First-principles data

monoclinic ZrO2 (P21/c), interstitial Cr, with the pure elements as reservoirs
functional: HSE06
remark: a lower state may be missing; a hybrid suits this metal reservoir poorly; not checked against measurements
defect formation enthalpy with the Fermi energy at midgap: 0.22 eV
lowest-formation-energy charge state at midgap: 2 e
E_form at the VBM (q = +4): -8.09 eV
E_form at the VBM (q = +3): -7.29 eV
E_form at the VBM (q = +2): -5.04 eV
E_form at the VBM (q = +1): -1.25 eV

hexagonal cadmium(II) sulfide, Mg_i, atoms exchanged with reservoirs of the pure elements
functional: HSE06
remark: a lower state may be missing; not checked against measurements
defect formation enthalpy with the Fermi energy at midgap: -0.88 eV
lowest-formation-energy charge state at midgap: 2 e
E_form at the VBM (q = +2): -3.10 eV

wurtzite gallium(III) nitride, B_Ga, atoms exchanged with reservoirs of the pure elements
functional: r²SCAN with HSE06 band edges
remark: not checked against measurements
defect formation enthalpy with the Fermi energy at midgap: 0.60 eV
lowest-formation-energy charge state at midgap: 0.00 e

paratellurite (tellurium(IV) oxide), Na_Te, atoms exchanged with reservoirs of the pure elements
functional: HSE06
remark: not checked against measurements
defect formation enthalpy with the Fermi energy at midgap: -0.67 eV
lowest-formation-energy charge state at midgap: -3 e
E_form at the VBM (q = +1): 0.35 eV
E_form at the VBM (q = -1): 2.77 eV
E_form at the VBM (q = -3): 5.63 eV

zinc-blende GaAs (F-43m), interstitial Co, with the pure elements as reservoirs
functional: r²SCAN with HSE06 band edges
remark: a lower state may be missing; not checked against measurements
defect formation enthalpy with the Fermi energy at midgap: 1.90 eV
lowest-formation-energy charge state at midgap: 1 e

boron nitride (BN) (F-43m, #216), Mo_B, atoms exchanged with reservoirs of the pure elements
functional: r²SCAN with HSE06 band edges
remark: not converged with the cell's size; not checked against measurements
defect formation enthalpy with the Fermi energy at midgap: 10.41 eV
lowest-formation-energy charge state at midgap: 1 e

InAl7N8 (Cm, #8), Li_i, atomically ordered alloy, each species in equilibrium with its pure elemental phase
functional: rev-vdW-DF2 with HSE06 band edges
remark: a lower state may be missing; not checked against measurements
defect formation enthalpy with the Fermi energy at midgap: 0.55 eV
lowest-formation-energy charge state at midgap: 1 e

monoclinic hafnium dioxide (P21/c, #14), Mo_Hf, atoms exchanged with reservoirs of the pure elements
functional: rev-vdW-DF2 with HSE06 band edges
remark: not checked against measurements
defect formation enthalpy with the Fermi energy at midgap: 5.76 eV
lowest-formation-energy charge state at midgap: 1 e

B-Nb2O5 (C2/c), Ta on Nb's site, with the pure elements as reservoirs
functional: r²SCAN with HSE06 band edges
remark: not checked against measurements
defect formation enthalpy with the Fermi energy at midgap: -0.70 eV
lowest-formation-energy charge state at midgap: 0.00 e

magnesium aluminum oxide spinel (Fd-3m, #227), La_Al, atoms exchanged with reservoirs of the pure elements
functional: HSE06
remark: a hybrid suits this metal reservoir poorly; not checked against measurements
defect formation enthalpy with the Fermi energy at midgap: 3.14 eV
lowest-formation-energy charge state at midgap: 0.00 e
E_form at the VBM (q = +1): 2.62 eV
E_form at the VBM (q = 0): 3.14 eV

GeSi3 (P-4m2, #115), Y_Ge, atomically ordered alloy, each species in equilibrium with its pure elemental phase
functional: rev-vdW-DF2 with HSE06 band edges
remark: not converged with the cell's size; not checked against measurements
defect formation enthalpy with the Fermi energy at midgap: 2.02 eV
lowest-formation-energy charge state at midgap: -1 e

GeAsSe (Pnna, #52), Si_i, atoms exchanged with reservoirs of the pure elements
functional: r²SCAN+rVV10 with HSE06 band edges
remark: a lower state may be missing; the guest may have taken a host atom's site; not checked against measurements
defect formation enthalpy with the Fermi energy at midgap: 2.11 eV
lowest-formation-energy charge state at midgap: 0.00 e

3C-gallium(III) phosphide, Mg_i, atoms exchanged with reservoirs of the pure elements
functional: HSE06
remark: a lower state may be missing; not checked against measurements
defect formation enthalpy with the Fermi energy at midgap: 1.99 eV
lowest-formation-energy charge state at midgap: 2 e
E_form at the VBM (q = +2): -0.27 eV
E_form at the VBM (q = 0): 3.28 eV

HfSiO4 (I41/amd), Al on Hf's site, with the pure elements as reservoirs
functional: HSE06
remark: a hybrid suits this metal reservoir poorly; not checked against measurements
defect formation enthalpy with the Fermi energy at midgap: 4.15 eV
lowest-formation-energy charge state at midgap: -1 e
E_form at the VBM (q = +1): 5.76 eV
E_form at the VBM (q = -1): 7.76 eV

beta-trisilicon tetranitride (P63/m, #176), P_N, 6h position coordinated to 3 Si (mean distance 1.74 Å), μ_i referenced to the elemental phases
functional: r²SCAN with HSE06 band edges
remark: not converged with the cell's size; not checked against measurements
defect formation enthalpy with the Fermi energy at midgap: 5.03 eV
lowest-formation-energy charge state at midgap: 0.00 e

2H-tungsten(IV) selenide (P63/mmc, #194), Zr_W, atoms exchanged with reservoirs of the pure elements
functional: HSE06
remark: a hybrid suits this metal reservoir poorly; not checked against measurements
defect formation enthalpy with the Fermi energy at midgap: -1.67 eV
lowest-formation-energy charge state at midgap: -2 e
E_form at the VBM (q = -1): -0.90 eV
E_form at the VBM (q = -2): -0.15 eV

IGZO (ZnInGaO4) (R3m, #160), Y_In, atoms exchanged with reservoirs of the pure elements
functional: rev-vdW-DF2 with HSE06 band edges
remark: not checked against measurements
defect formation enthalpy with the Fermi energy at midgap: -4.67 eV
lowest-formation-energy charge state at midgap: 0.00 e

anatase titania (I41/amd, #141), P_O, atoms exchanged with reservoirs of the pure elements
functional: r²SCAN with HSE06 band edges
remark: an unsure finite-size correction; not checked against measurements
defect formation enthalpy with the Fermi energy at midgap: -3.61 eV
lowest-formation-energy charge state at midgap: 7 e

c-elemental silicon, B_Si, atoms exchanged with reservoirs of the pure elements
functional: r²SCAN with HSE06 band edges
remark: not checked against measurements
defect formation enthalpy with the Fermi energy at midgap: 0.71 eV
lowest-formation-energy charge state at midgap: -1 e

tungstenite (tungsten disulphide) (P63/mmc, #194), Ta_W, atoms exchanged with reservoirs of the pure elements
functional: r²SCAN+rVV10 with HSE06 band edges
remark: not checked against measurements
defect formation enthalpy with the Fermi energy at midgap: -1.45 eV
lowest-formation-energy charge state at midgap: -1 e

alpha-aluminum trifluoride, C_F, atoms exchanged with reservoirs of the pure elements
functional: r²SCAN with HSE06 band edges
remark: not checked against measurements
defect formation enthalpy with the Fermi energy at midgap: 11.20 eV
lowest-formation-energy charge state at midgap: 0.00 e

cubic diamond (carbon), Ni_C, atoms exchanged with reservoirs of the pure elements
functional: HSE06
remark: a hybrid suits this metal reservoir poorly; not checked against measurements
defect formation enthalpy with the Fermi energy at midgap: 7.74 eV
lowest-formation-energy charge state at midgap: -1 e
E_form at the VBM (q = +2): 6.17 eV
E_form at the VBM (q = +1): 6.46 eV
E_form at the VBM (q = 0): 7.97 eV
E_form at the VBM (q = -1): 10.39 eV

CuAu-I GaAlAs2, Ti_Al, atomically ordered alloy, each species in equilibrium with its pure elemental phase
functional: r²SCAN with HSE06 band edges
remark: not checked against measurements
defect formation enthalpy with the Fermi energy at midgap: 0.79 eV
lowest-formation-energy charge state at midgap: 0.00 e

4H-carborundum, Zn_Si, Wyckoff 2b, 4 × C at ⟨d⟩ = 1.89 Å, all Δμ = 0 relative to the elements
functional: HSE06
remark: not checked against measurements
defect formation enthalpy with the Fermi energy at midgap: 3.95 eV
lowest-formation-energy charge state at midgap: -2 e
E_form at the VBM (q = +1): 4.87 eV
E_form at the VBM (q = 0): 5.11 eV
E_form at the VBM (q = -1): 5.85 eV
E_form at the VBM (q = -2): 7.09 eV

rutile MgF2 (P42/mnm), interstitial Zn, with the pure elements as reservoirs
functional: r²SCAN with HSE06 band edges
remark: a lower state may be missing; the guest may have taken a host atom's site; an unsure finite-size correction; not checked against measurements
defect formation enthalpy with the Fermi energy at midgap: 2.13 eV
lowest-formation-energy charge state at midgap: 2 e

ferroelectric LiTaO3 (R3c), W on Ta's site, with the pure elements as reservoirs
functional: rev-vdW-DF2 with HSE06 band edges
remark: not checked against measurements
defect formation enthalpy with the Fermi energy at midgap: 1.97 eV
lowest-formation-energy charge state at midgap: 1 e

bixbyite indium sesquioxide, Si_In, Wyckoff 8a site with 6 O neighbours, mean distance 2.18 Å, chemical potentials set to the elemental phases
functional: r²SCAN with HSE06 band edges
remark: not checked against measurements
defect formation enthalpy with the Fermi energy at midgap: -2.95 eV
lowest-formation-energy charge state at midgap: 1 e

YAl3N4 (Cm, #8), As_Al, atomically ordered alloy, substitution at the 2a Wyckoff site, 4 neighbouring N atoms, average site–N distance 1.96 Å, atoms exchanged with the pure elements
functional: r²SCAN with HSE06 band edges
remark: not checked against measurements
defect formation enthalpy with the Fermi energy at midgap: 4.18 eV
lowest-formation-energy charge state at midgap: 2 e

fluorite cerium(IV) oxide, As_i, atoms exchanged with reservoirs of the pure elements
functional: r²SCAN with HSE06 band edges
remark: a lower state may be missing; not checked against measurements
defect formation enthalpy with the Fermi energy at midgap: 2.39 eV
lowest-formation-energy charge state at midgap: 3 e

wurtzite indium(III) nitride (P63mc, #186), O_N, atoms exchanged with reservoirs of the pure elements
functional: r²SCAN with HSE06 band edges
remark: an unsure finite-size correction; not checked against measurements
defect formation enthalpy with the Fermi energy at midgap: -3.91 eV
lowest-formation-energy charge state at midgap: 1 e

rock-salt magnesia, Ga_Mg, atoms exchanged with reservoirs of the pure elements
functional: r²SCAN with HSE06 band edges
remark: not checked against measurements
defect formation enthalpy with the Fermi energy at midgap: 2.46 eV
lowest-formation-energy charge state at midgap: 1 e

beta-MoSi2 (P6222), interstitial Ta, with the pure elements as reservoirs
functional: r²SCAN with HSE06 band edges
remark: an unsure finite-size correction; a lower state may be missing; the guest may have taken a host atom's site; not checked against measurements
defect formation enthalpy with the Fermi energy at midgap: 8.48 eV
lowest-formation-energy charge state at midgap: 1 e